Calculated properties

## Sn$_{4}$PbSeTe$_{4}$ (#160)
HSE06 results
formation energy from the elements: -0.3 eV/atom

## SrCaNI (#164), under biaxial strain of -1.5% in the (0001) plane, other dimensions fixed
vdW-DF-cx results
total energy per atom referenced to zero strain: 4.894 meV/atom
average in-plane normal stress (+ tensile, − compressive): -2.145 GPa